Computed values

- CoLaSi in I41md: PBE magnetic moment 0.00 μB per atom
- LaRu2Al2 in I4/mmm: r²SCAN magnetic moment 0.00 μB per atom
- CaF4Sn in P4/nmm: HSE06+D3 magnetic moment 0.00 μB per atom
- Cu4KTe4 in R-3m: r²SCAN magnetic moment 0.00 μB per atom
- BLiO3Zn in Cc: HSE06 magnetic moment 0.00 μB per atom
- FeNiSi2 in P1: r²SCAN (remark: the magnetic order is undecided) magnetic moment 0.00 μB per atom
- Li2O12Sr2W3 in R32: HSE06 magnetic moment 0.00 μB per atom
- K2LiAlH6 in Fm-3m: PBE magnetic moment 0.00 μB per atom